{"formula": "Au₂RaS₂", "sg": "I4₁/amd", "case": "light: 405, lifetime: 1, gap: HSE06, bands: semilocal", "xc": "a photovoltaic cell's simulation (drift-diffusion, with HSE06's gap and AMSET on r2SCAN's bands)", "cell efficiency under the laser at 405 nm [%]": 53.6, "open-circuit voltage under the laser at 405 nm [V]": 2.13, "short-circuit current per watt under the laser at 405 nm [mA/W]": 312, "fill factor under the laser at 405 nm [%]": 81}